Computed values

ordered MoSSe0.5Te0.5, two-dimensional crystal, +1.6% biaxial strain in its plane by r2SCAN+rVV10 -> hole effective mass mh* harmonically averaged over directions 4.111 m₀